Calculated properties

Compound & Symmetry & System & Theory & Remark & Result & observed \\
\hline
LiMg2AlV4O8 & C222 & - & r2SCAN+U & - & lead of parallel spins over the best other order -252 meV per magnetic atom & - \\
LaMnTi2O6 (lanthanum manganese titanium oxide) & P4_2/nmc, #137 & species: O2 & r²SCAN & - & energy given off on taking up O2 8.19 eV per molecule; mass that the first step takes up as O2 2.1 % & - \\
Cu3Ga4Se8 & P-4 & (102) surface & r²SCAN & on the CuGa2Se4 side of (102), O next to Ga, H to Se & barrier to splitting adsorbed H2O in r2SCAN 0.91 eV; transition-state energy for splitting H2O in r2SCAN -0.1 eV; energy of H2O's fragments side by side in r2SCAN -0.22 eV & - \\
NiP4 (nickel phosphide) & P2_1/c, #14 & - & r²SCAN & - & bulk modulus 99 GPa & - \\
Be2GaN5Si2(5 0 1) surface & C222_1, #20 & - & r²SCAN & - & surface energy 2.53 J/m2 & - \\
BaBi2Ga6Ir4Rh4 & P4/mmm, #123 & - & r²SCAN & - & shear modulus 51 GPa; Young's modulus 133 GPa & - \\
CsGaSe2 & C2/m & - & r2SCAN+rVV10 & - & net magnetic moment 0.00 μB/atom & - \\
ScCo2NiB (scandium cobalt nickel boride) & P4/mmm, #123 & - & r²SCAN & - & volume 11.7 Å³/atom & - \\
intermetallic Sc3Zr3Ni2 & Pmc2_1, #26 & - & r²SCAN & - & shear modulus 25 GPa; Young's modulus 69 GPa & - \\
Be5TiN4 (beryllium titanium nitride) & P6_3/mmc, #194 & - & HSE06 & - & calculated band gap 1.17 eV & - \\
KHfO3 (potassium hafnium oxide) & Pm-3m, #221 & - & r²SCAN & - & mean surface energy of the equilibrium shape 0.40 J/m²; share of the equilibrium shape on its main form of face 100 %; flatness of the equilibrium shape 1; elongation of the equilibrium shape 1; sphericity of the equilibrium shape 0.90; formation energy of a 5 nm particle -2.646 eV per atom & - \\
Ta3NbGa2C (tantalum niobium gallium carbide) & Fd-3m, #227 & - & r²SCAN & - & volume 15.0 Å³/atom & - \\
MgPdAu6 & I4/mmm & - & r²SCAN & - & density 15.99 g/cm³; energy above competing phases 5 meV/atom; cohesive energy 3.53 eV/atom; states at Fermi level 0.28 per eV per atom & - \\
CuGe2HfScSe6 & Pmn2_1, #31 & - & r2SCAN+D4 & - & formation energy -0.94 eV/atom & - \\
ZnSiP2 & Pca21 & (010) surface & r²SCAN & - & surface energy 0.92 J/m2 & - \\
DyAl2Si2 (dysprosium aluminum silicide) & P-3m1, #164 & - & r2SCAN+rVV10 & - & bulk modulus 87 GPa & - \\
chalcopyrite MgP2Sn & - & - & r²SCAN & - & net magnetic moment 0.00 μB/atom & - \\
Ba4Zr4Al14Te & P-3m1 & - & r²SCAN & - & net magnetic moment 0.00 μB/atom & - \\
CuNb2O6 & P21/c & - & HSE06 & - & calculated least direct gap 3.72 eV; density 5.23 g/cm³; energy above competing phases 30 meV/atom & CuNb2O6 (phase not stated): density 5.6 g/cm³ \\
intermetallic ReIr3(10-10) surface & P6_3/mmc, #194 & - & r²SCAN & - & work function 5.39 eV & - \\
BrI2La(0 4 1) surface & Cmcm, #63 & - & r2SCAN+rVV10 & - & surface energy 0.10 J/m2 & - \\
BrGeH2Si4 & C2/m, #12 & - & r2SCAN+rVV10 & - & formation energy -0.10 eV/atom & - \\
Sc11Ga4SnO24 (scandium gallium tin oxide) & P1, #1 & - & HSE06 & - & net magnetic moment 0.00 μB/atom & - \\
Ca3Gd10Zr3S24 (calcium gadolinium zirconium sulfide) & P2/m, #10 & - & r²SCAN & the magnetic order is undecided & largest atomic moment 6.95 μB; magnetisation 0.00 T; lead of parallel spins over the best other order -2 meV per magnetic atom & - \\